Simulation summary

thermal ALD of ScSi on Sc/Si-terminated ScSi(010) (axes c < a < b) from Sc(N(CH3)2)3, then Si2H6, doses: 10 Pa for 2 s then 100 Pa for 10 s, with 5 s purges; a mean-field microkinetic model on optB88-vdW//rev-vdW-DF2 (worse than guessing on published processes) (remark: this model missed its lab check; the model has no silicide that is richer in Si; growth from the precursor alone may be false; the model has no sink for the precursor's carbon, so any that stays limits growth; saturation is unsure, as dense layers rebuild the surface; no growth of ScSi, with solid C favoured; that may be false, as this functional puts deposition too far uphill; not yet steady); net Sc deposition per ALD cycle at 400 °C: 0.0069 atoms/nm²